Zr₃Se₄ (No. 176) by r2SCAN+rVV10 → shear elastic modulus 37.7 GPa, Young modulus 94.5 GPa, Poisson's ratio 0.25, crystal density 5.57 g/cm^3, bulk modulus 63.8 GPa, universal anisotropy index A^U 0.31
GaCr3S5 (P1) by r2SCAN meta-GGA → shear elastic modulus 32.0 GPa, Young modulus 79.1 GPa, Poisson's ratio 0.23, crystal density 3.74 g/cm^3, bulk modulus 47.8 GPa, universal anisotropy index A^U 0.58
TiNiPd (No. 12) by r2SCAN meta-GGA → shear elastic modulus 58.3 GPa, Young modulus 158 GPa, Poisson's ratio 0.36, crystal density 8.62 g/cm^3, bulk modulus 181 GPa, universal anisotropy index A^U 0.88
FeSn₄ (No. 123) by r2SCAN meta-GGA → shear elastic modulus 36.9 GPa, Young modulus 91.8 GPa, Poisson's ratio 0.25, crystal density 7.29 g/cm^3, bulk modulus 60.0 GPa, universal anisotropy index A^U 0.55
SrIrGa6 (P4/mmm) by r2SCAN meta-GGA → shear elastic modulus 35.1 GPa, Young modulus 91.9 GPa, Poisson's ratio 0.31, crystal density 7.53 g/cm^3, bulk modulus 81.0 GPa, universal anisotropy index A^U 0.10
ScCo₆As₄ (No. 187) by r2SCAN meta-GGA → shear elastic modulus 83.6 GPa, Young modulus 214 GPa, Poisson's ratio 0.28, crystal density 8.17 g/cm^3, bulk modulus 162 GPa, universal anisotropy index A^U 0.03
Tb₅Ni₂In₄ (No. 55) by r2SCAN meta-GGA → shear elastic modulus 38.4 GPa, Young modulus 97.8 GPa, Poisson's ratio 0.27, crystal density 8.87 g/cm^3, bulk modulus 71.6 GPa, universal anisotropy index A^U 0.48
Mn₂SnCl₆ (No. 162) by r2SCAN+U+rVV10 → shear elastic modulus 14.2 GPa, Young modulus 38.1 GPa, Poisson's ratio 0.35, crystal density 3.28 g/cm^3, bulk modulus 41.1 GPa, universal anisotropy index A^U 1.2
Y₂Zr₂O₇ (No. 12) by r2SCAN meta-GGA → shear elastic modulus 23.2 GPa, Young modulus 64.8 GPa, Poisson's ratio 0.40, crystal density 4.37 g/cm^3, bulk modulus 89.5 GPa, universal anisotropy index A^U 22
Li2Fe(SO4)2 (P21/c) by r2SCAN+U → shear elastic modulus 28.4 GPa, Young modulus 71.3 GPa, Poisson's ratio 0.26, crystal density 2.83 g/cm^3, bulk modulus 48.0 GPa, universal anisotropy index A^U 0.35
CaMg₂Ag₂Sn₂ (No. 166) by r2SCAN meta-GGA → shear elastic modulus 27.6 GPa, Young modulus 70.0 GPa, Poisson's ratio 0.27, crystal density 5.57 g/cm^3, bulk modulus 48.5 GPa, universal anisotropy index A^U 1.9
Ta6Rh5Pt (Immm) by r2SCAN meta-GGA → shear elastic modulus 94.0 GPa, Young modulus 252 GPa, Poisson's ratio 0.34, crystal density 15.8 g/cm^3, bulk modulus 258 GPa, universal anisotropy index A^U 1.6
AgBiOF₂ (No. 63) by r2SCAN meta-GGA → shear elastic modulus 28.5 GPa, Young modulus 76.0 GPa, Poisson's ratio 0.33, crystal density 7.98 g/cm^3, bulk modulus 72.5 GPa, universal anisotropy index A^U 0.41
MoFeAs (No. 62) by r2SCAN meta-GGA → shear elastic modulus 85.3 GPa, Young modulus 220 GPa, Poisson's ratio 0.29, crystal density 9.24 g/cm^3, bulk modulus 175 GPa, universal anisotropy index A^U 0.43
ScCrO3 (Pnma) by r2SCAN+U → shear elastic modulus 107 GPa, Young modulus 275 GPa, Poisson's ratio 0.29, crystal density 4.83 g/cm^3, bulk modulus 212 GPa, universal anisotropy index A^U 0.24
ordered Ti₃Ga₀.₅Al₀.₅ (No. 187) by r2SCAN meta-GGA → shear elastic modulus 61.6 GPa, Young modulus 157 GPa, Poisson's ratio 0.28, crystal density 4.86 g/cm^3, bulk modulus 117 GPa, universal anisotropy index A^U 0.21
MgNi₄Ga₃ (No. 166) by r2SCAN meta-GGA → shear elastic modulus 56.3 GPa, Young modulus 150 GPa, Poisson's ratio 0.33, crystal density 7.93 g/cm^3, bulk modulus 149 GPa, universal anisotropy index A^U 2.0
Ca2MgMnSe4 (P2/m) by r2SCAN meta-GGA → shear elastic modulus 35.8 GPa, Young modulus 89.6 GPa, Poisson's ratio 0.25, crystal density 4.27 g/cm^3, bulk modulus 59.9 GPa, universal anisotropy index A^U 0.01
Sr3Cu2Sn4 (C2/m) by r2SCAN meta-GGA → shear elastic modulus 27.3 GPa, Young modulus 68.3 GPa, Poisson's ratio 0.25, crystal density 5.53 g/cm^3, bulk modulus 43.4 GPa, universal anisotropy index A^U 0.37
C₁₂H₁₃N₃O₃ (No. 2) by r2SCAN+rVV10 → shear elastic modulus 5.4 GPa, Young modulus 14.6 GPa, Poisson's ratio 0.35, crystal density 1.51 g/cm^3, bulk modulus 13.5 GPa, universal anisotropy index A^U 7.1
SnTe₃ (No. 129) by r2SCAN+rVV10 → shear elastic modulus 11.9 GPa, Young modulus 33.1 GPa, Poisson's ratio 0.39, crystal density 6.58 g/cm^3, bulk modulus 47.8 GPa, universal anisotropy index A^U 8.4
La2MgIn8 (P4/mmm) by r2SCAN meta-GGA → shear elastic modulus 24.9 GPa, Young modulus 64.1 GPa, Poisson's ratio 0.29, crystal density 6.83 g/cm^3, bulk modulus 49.8 GPa, universal anisotropy index A^U 0.24
La₂CoCrO₆ (No. 14) by r2SCAN+U → shear elastic modulus 96.0 GPa, Young modulus 244 GPa, Poisson's ratio 0.27, crystal density 7.02 g/cm^3, bulk modulus 178 GPa, universal anisotropy index A^U 0.08
ordered InAs₀.₈₇₅P₀.₁₂₅ (No. 216) by r2SCAN+rVV10 → shear elastic modulus 29.2 GPa, Young modulus 75.6 GPa, Poisson's ratio 0.29, crystal density 5.51 g/cm^3, bulk modulus 61.4 GPa, universal anisotropy index A^U 0.69
FeH₁₀C₈O₁₂ (No. 2) by r2SCAN+U+rVV10 → shear elastic modulus 17.8 GPa, Young modulus 45.5 GPa, Poisson's ratio 0.28, crystal density 2.11 g/cm^3, bulk modulus 23.4 GPa, universal anisotropy index A^U 5.7
Ba₂Fe₂O₅ (No. 74) by r2SCAN+U → shear elastic modulus 54.1 GPa, Young modulus 140 GPa, Poisson's ratio 0.29, crystal density 5.85 g/cm^3, bulk modulus 113 GPa, universal anisotropy index A^U 0.40
MgTa₃Ru₄ (No. 139) by r2SCAN meta-GGA → shear elastic modulus 113 GPa, Young modulus 293 GPa, Poisson's ratio 0.30, crystal density 13.1 g/cm^3, bulk modulus 242 GPa, universal anisotropy index A^U 0.00
MnSc2S4 (C2/m) by r2SCAN meta-GGA → shear elastic modulus 36.3 GPa, Young modulus 92.1 GPa, Poisson's ratio 0.27, crystal density 3.20 g/cm^3, bulk modulus 65.3 GPa, universal anisotropy index A^U 0.46; vs experiment: MnSc2S4 (spinel, Fd-3m): density = 3.03 g/cm³
Lu₂Ti₂O₅Se₂ (No. 139) by r2SCAN meta-GGA → shear elastic modulus 47.7 GPa, Young modulus 115 GPa, Poisson's ratio 0.20, crystal density 6.68 g/cm^3, bulk modulus 35.0 GPa, universal anisotropy index A^U 6.2
Ba2YCr3O7 (Pmmm) by r2SCAN+U → shear elastic modulus 86.7 GPa, Young modulus 216 GPa, Poisson's ratio 0.25, crystal density 5.99 g/cm^3, bulk modulus 139 GPa, universal anisotropy index A^U 0.32
Ni₄Zn₃Ge (No. 139) by r2SCAN meta-GGA → shear elastic modulus 44.4 GPa, Young modulus 123 GPa, Poisson's ratio 0.38, crystal density 8.93 g/cm^3, bulk modulus 171 GPa, universal anisotropy index A^U 11
Tb12Os5C15 (P-62m) by r2SCAN meta-GGA → shear elastic modulus 67.8 GPa, Young modulus 173 GPa, Poisson's ratio 0.27, crystal density 9.95 g/cm^3, bulk modulus 126 GPa, universal anisotropy index A^U 0.67